Calculations on BaZr2As2O (P4/mmm) with DFT (r2SCAN) yield a mean interband ε″ (800–2500 nm) of 6.1.
With DFT (r2SCAN), we obtain for Y2RhSb (P2_1/m, No. 11) a mean interband ε″ (800–2500 nm) of 25.
With DFT (r2SCAN), we obtain for BaCuZnP2 (C2/m, No. 12) a mean interband ε″ (800–2500 nm) of 7.7.
With DFT (r2SCAN), we obtain for Ag3Al4 (R3m) a mean interband ε″ (800–2500 nm) of 92.
Calculations on CaPdGaGe2 (I-4m2, No. 119) with DFT (r2SCAN) yield a mean interband ε″ (800–2500 nm) of 24.
With DFT (r2SCAN), we obtain for Ba2PdCu3Sb4 (P-4m2, No. 115) a mean interband ε″ (800–2500 nm) of 27.
With DFT (r2SCAN), we obtain for YRh3Ge2 (P6_3/mmc, No. 194) a mean interband ε″ (800–2500 nm) of 24.
Calculations on Pt12Ga3Ge (P4/mmm, No. 123) with DFT (r2SCAN) yield a mean interband ε″ (800–2500 nm) of 22.
Calculations on Zr4Fe5Al (P4/mmm, No. 123) with DFT (r2SCAN) yield a mean interband ε″ (800–2500 nm) of 42.
Calculations on Au7Ga2 (P-62m, No. 189) with DFT (r2SCAN) yield a mean interband ε″ (800–2500 nm) of 47.
With DFT (r2SCAN), we obtain for Nb4VB6 (Cmmm, No. 65) a mean interband ε″ (800–2500 nm) of 36.
With DFT (r2SCAN), we obtain for BaIrAuGa2 (P4/mmm, No. 123) a mean interband ε″ (800–2500 nm) of 2.6.
Calculations on Sc6SbAs3S2 (C2/m, No. 12) with DFT (r2SCAN) yield a mean interband ε″ (800–2500 nm) of 5.1.
Calculations on Y5In6 (Immm, No. 71) with DFT (r2SCAN) yield a mean interband ε″ (800–2500 nm) of 28.
With DFT (r2SCAN), we obtain for La6Zn2Al (Immm, No. 71) a mean interband ε″ (800–2500 nm) of 53.
With DFT (r2SCAN), we obtain for La2MgIr2 (P4/mbm, No. 127) a mean interband ε″ (800–2500 nm) of 39.
With DFT (r2SCAN), we obtain for Y2Ga2Ge (C2/m) a mean interband ε″ (800–2500 nm) of 27.
Calculations on HfAu9 (C2/m) with DFT (r2SCAN) yield a mean interband ε″ (800–2500 nm) of 45.
Calculations on Ca4Ga2N (I4_1/amd, No. 141) with DFT (r2SCAN) yield a mean interband ε″ (800–2500 nm) of 11.
With DFT (r2SCAN), we obtain for Ti3NbFe4 (P4/mmm, No. 123) a mean interband ε″ (800–2500 nm) of 30.
With DFT (r2SCAN), we obtain for DyMoC2 (Pnma, No. 62) a mean interband ε″ (800–2500 nm) of 25.
With DFT (r2SCAN), we obtain for ZrPdCu2 (Pmmn, No. 59) a mean interband ε″ (800–2500 nm) of 29.
Calculations on YScHf (Cmcm, No. 63) with DFT (r2SCAN) yield a mean interband ε″ (800–2500 nm) of 33.
With DFT (r2SCAN), we obtain for Sc6CSe3S2 (C2/m, No. 12) a mean interband ε″ (800–2500 nm) of 10.